compound  symmetry  case  functional  result  observed
Cd2 F6 Sr1  P-3m1, No. 164  -  HSE06@PBE  calculated minimum direct band gap 6.212 eV  -
quartz (silicon(IV) oxide)  P3221, No. 154  -1% biaxial strain in the (0001) plane  WC  E_strain 0.690 meV atom⁻¹; direction-averaged in-plane stress σip (positive for tension) -0.788 GPa  -
MoFe3Ge4  R3  -  MACE-MPA-0 (machine-learned potential)  elastic modulus C44 68.25 GPa  -
NaSbO3 (sodium metaantimonate)  R-3, No. 148  on the lattice of NaBiO3  PBE  calculated band gap Eg 1.39 eV  unstrained NaSbO3 (ilmenite, R-3): band gap 3.6 eV